First-principles data

Crystal  Space group  Case  Functional  Remark  Result
P-4m2 CdZnTe2(112) [zincblende (110)] on P-3m1 Tm2O2S(0001)  -  -  r2SCAN+rVV10 with HSE06 band edges  4f levels left out  valence band lineup (CdZnTe<sub>2</sub> measured from Tm<sub>2</sub>O<sub>2</sub>S) 1.04 eV; conduction band lineup (CdZnTe<sub>2</sub> measured from Tm<sub>2</sub>O<sub>2</sub>S) -1.57 eV
Lu5Ge3  P63/mcm  -  DFT (r2SCAN)  -  work of adhesion on sapphire(0001) (r2SCAN) 2.32 J m-2; r2SCAN adhesion-to-cohesion ratio on (0001) sapphire 0.85
hexagonal Ti<sub>2</sub>AlC(0001) on top of orthorhombic TiGe<sub>2</sub>(111)  -  -  r2SCAN+rVV10  -  work of separation 3.73 J m-2; shortest distance across the interface 2.45 Å; ΔΦ (Ti<sub>2</sub>AlC relative to TiGe<sub>2</sub>) 0.357 eV
F-43m ZnSe(110) on Fm-3m HgF2(110)  -  -  r2SCAN+rVV10 with HSE06 band edges  -  valence band lineup (ZnSe measured from HgF<sub>2</sub>) 2.26 eV; conduction band lineup (ZnSe measured from HgF<sub>2</sub>) 2.11 eV
trigonal BaMg<sub>2</sub>Sb<sub>2</sub>(0001) on top of trigonal SiO<sub>2</sub>(01-11)  -  -  r2SCAN+rVV10 with HSE06 band edges  -  valence band lineup (BaMg<sub>2</sub>Sb<sub>2</sub> measured from SiO<sub>2</sub>) 4.64 eV; conduction band lineup (BaMg<sub>2</sub>Sb<sub>2</sub> measured from SiO<sub>2</sub>) -2.05 eV
bilayer TiTe<sub>3</sub>  -  -  r2SCAN+rVV10  this method failed a lab check: work of separation  work of separation 0.406 J m-2
tetragonal ZnGeAs<sub>2</sub>(101) on top of cubic TiPtGe(110)  -  -  r2SCAN+rVV10  -  work of separation 1.96 J m-2; shortest distance across the interface 2.43 Å; interface dipole 0.422 eV
α2-Ti<sub>3</sub>Al(0001) deposited on palmierite-type Ba<sub>3</sub>P<sub>2</sub>O<sub>8</sub>(0001)  -  -  r2SCAN+rVV10 with HSE06 band edges  this method failed a lab check: a barrier's change between two metals on one substrate  Schottky barrier to the conduction band 1.51 eV; Schottky barrier to the valence band 5.55 eV
hexagonal La(0001) on top of cubic LaP(100)  -  -  r2SCAN+rVV10  this method failed a lab check: work of separation  work of separation 1.49 J m-2
interface of In<sub>0.125</sub>Al<sub>0.375</sub>Ga<sub>0.5</sub>P with GaAsP (62.5% P) on a (001) GaP substrate  -  -  HSE06 with spin–orbit coupling  -  conduction band lineup (GaAs<sub>0.375</sub>P<sub>0.625</sub> measured from In<sub>0.125</sub>Al<sub>0.375</sub>Ga<sub>0.5</sub>P) 0.241 eV; valence band lineup (In<sub>0.125</sub>Al<sub>0.375</sub>Ga<sub>0.5</sub>P measured from GaAs<sub>0.375</sub>P<sub>0.625</sub>) -0.434 eV; computed energy gap of In<sub>0.125</sub>Al<sub>0.375</sub>Ga<sub>0.5</sub>P 2.08 eV; computed energy gap of GaAs<sub>0.375</sub>P<sub>0.625</sub> 1.89 eV
D03 Fe<sub>3</sub>Si(111) on top of rhombohedral ZrCl<sub>2</sub>(0001)  -  -  r2SCAN+rVV10  -  shortest distance across the interface 2.64 Å; interface dipole 0.412 eV
cubic Fe<sub>3</sub>O<sub>4</sub>(100) on top of bcc V(100)  -  -  r2SCAN+rVV10  -  work of separation 4.64 J m-2; shortest distance across the interface 1.88 Å; ΔΦ (Fe<sub>3</sub>O<sub>4</sub> relative to V) -0.0106 eV
tetragonal InGaSb<sub>2</sub>(100) [zincblende (110)] on top of orthorhombic MoO<sub>3</sub>(100)  -  -  r2SCAN+rVV10  -  work of separation 0.363 J m-2; shortest distance across the interface 1.85 Å; interface dipole -2.44 eV
tetragonal FePt(001) deposited on orthorhombic Ba<sub>2</sub>PdF<sub>6</sub>(100)  -  -  r2SCAN+rVV10 with HSE06 band edges  this method failed a lab check: a barrier's change between two metals on one substrate  Schottky barrier to the conduction band 1.78 eV; Schottky barrier to the valence band 2.25 eV
fcc Pt(111) deposited on monoclinic In<sub>2</sub>Ge<sub>2</sub>O<sub>7</sub>(110), coincidence cell 2  -  -  r2SCAN+rVV10 with HSE06 band edges  this method failed a lab check: a barrier's change between two metals on one substrate  Schottky barrier to the conduction band 0.518 eV; Schottky barrier to the valence band 3.36 eV
monolayer GaS stacked on monolayer Bi<sub>2</sub>Te<sub>2</sub>Se  -  -  r2SCAN+rVV10 with HSE06 band edges  this method failed a lab check: barrier for holes  valence band lineup (Bi<sub>2</sub>Te<sub>2</sub>Se measured from GaS) 1.18 eV
cubic YN(100) on top of cubic PrN(100)  -  -  r2SCAN+rVV10  -  work of separation 0.671 J m-2; shortest distance across the interface 2.57 Å; interface dipole 0.0697 eV
cubic La(110) on top of orthorhombic PtSi(101)  -  -  r2SCAN+rVV10  -  work of separation 3.22 J m-2; shortest distance across the interface 2.96 Å; ΔΦ (La relative to PtSi) -2.21 eV
P-3m1 Ag2BaS2(0001) on Fd-3m C(111)  -  -  r2SCAN+rVV10 with HSE06 band edges  -  valence band lineup (Ag<sub>2</sub>BaS<sub>2</sub> measured from C) -0.459 eV; conduction band lineup (Ag<sub>2</sub>BaS<sub>2</sub> measured from C) -3.78 eV
Bi2Ti2O7  Fd-3m  (331) surface  DFT (r2SCAN)  -  surface formation energy 0.70 J m-2
PdS2 on WSeTe  -  -  r2SCAN+rVV10 with HSE06 band edges  -  conduction band lineup (PdS<sub>2</sub> measured from WSeTe) -0.756 eV
interface of InAlAs (75% In) with InAlAs (25% In) on a (001) InP substrate  -  -  HSE06 with spin–orbit coupling  -  conduction band lineup (In<sub>0.25</sub>Al<sub>0.75</sub>As measured from In<sub>0.75</sub>Al<sub>0.25</sub>As) 0.629 eV; valence band lineup (In<sub>0.75</sub>Al<sub>0.25</sub>As measured from In<sub>0.25</sub>Al<sub>0.75</sub>As) 0.246 eV; computed energy gap of In<sub>0.75</sub>Al<sub>0.25</sub>As 0.878 eV; computed energy gap of In<sub>0.25</sub>Al<sub>0.75</sub>As 1.75 eV
cubic Nb<sub>3</sub>Pt(111) on top of fcc Co(111)  -  -  r2SCAN+rVV10  -  work of separation 4.07 J m-2; shortest distance across the interface 2.40 Å; ΔΦ (Nb<sub>3</sub>Pt relative to Co) -1.28 eV
bcc Nb(100) deposited on triclinic HfZrO<sub>4</sub>(001) [baddeleyite (001)]  -  -  r2SCAN+rVV10 with HSE06 band edges  this method failed a lab check: a barrier's change between two metals on one substrate  Schottky barrier to the conduction band 0.956 eV; Schottky barrier to the valence band 4.41 eV
I41/amd Sn(110) on P63/mmc Ru(10-11), fit 4  -  -  r2SCAN+rVV10  -  work of separation 3.26 J m-2; shortest distance across the interface 2.59 Å; ΔΦ (Sn relative to Ru) -0.471 eV
MoSi2N4 on In2Se3-tet  -  -  HSE06 with r2SCAN's spin-orbit shift  -  computed energy gap of In<sub>2</sub>Se<sub>3</sub>-tet 1.50 eV; computed energy gap of MoSi<sub>2</sub>N<sub>4</sub> 2.40 eV
ZnO/Mg0.3125Cd0.1875Zn0.5O on In0.3125Ga0.6875N(10−10)  -  -  HSE06 with spin–orbit coupling  -  conduction band lineup (Mg<sub>0.3125</sub>Cd<sub>0.1875</sub>Zn<sub>0.5</sub>O measured from ZnO) 0.0733 eV; computed energy gap of ZnO 2.35 eV; computed energy gap of Mg<sub>0.3125</sub>Cd<sub>0.1875</sub>Zn<sub>0.5</sub>O 2.65 eV
rock-salt MgO(100) on top of matlockite-type PbBrF(001)  -  -  r2SCAN+rVV10  -  work of separation 0.294 J m-2; shortest distance across the interface 3.16 Å; interface dipole -0.0350 eV
rhombohedral Mn<sub>3</sub>CoSi<sub>4</sub>  R3, #146  -  DFT (r2SCAN)  -  D<sub>calc</sub> 6.07 g/cm^3; energy relative to competing phases 44 meV/atom; atomization energy per atom 4.47 eV/atom; DOS at the Fermi level 0.37 per eV per atom
η′-Cu<sub>6</sub>Sn<sub>5</sub>(110) on top of cubic SrCl<sub>2</sub>(111), coincidence cell 2  -  -  r2SCAN+rVV10  this method failed a lab check: work of separation  work of separation 0.421 J m-2
hexagonal Mn<sub>5</sub>Ge<sub>3</sub>(0001) on top of tetragonal HfO<sub>2</sub>(101)  -  -  r2SCAN+rVV10  -  shortest distance across the interface 1.94 Å; interface dipole -0.0689 eV
F-43m SiGe(110) on Cmcm Ca3VN3(001)  -  -  r2SCAN+rVV10  -  work of separation 1.87 J m-2; shortest distance across the interface 1.80 Å; interface dipole 2.20 eV